Simulation summary

dissociation of adsorbed NH into adsorbed H and N on Si-terminated NbSi2(10-12) by optB88-vdW//rev-vdW-DF2 (remark: not checked against measurements; the surface itself rearranges) → reaction energy (each species adsorbed separately) 0.18 eV